With DFT (PBE), we obtain for Ru3Co4(100) in C2/m, no. 12 (d_slab = 4.1 Å) an electron work function of 4.73 eV.

Calculations on a thin film exposing the (001) face of ScAu2 (approximately 13 Å thick, with Ag on the outermost Au sites) with DFT (r2SCAN) yield an electron work function of 4.30 eV.

Calculations on the (11-20) surface of FeNi in P-6m2 (5.0 Å film) with vdW-DF-C09 yield an electron work function of 4.07 eV.

With DFT (r2SCAN), we obtain for CsCl-type IrAl(110) (d_slab = 16.9 Å) an electron work function of 5.06 eV.